Calculated properties

Formula & Symmetry & Case & Theory & Work function [eV] \\
\hline
rhombohedral HfZrC2(11-20) slab & R-3m, #166 & t_film = 5.0 Å & PBE & 3.56 \\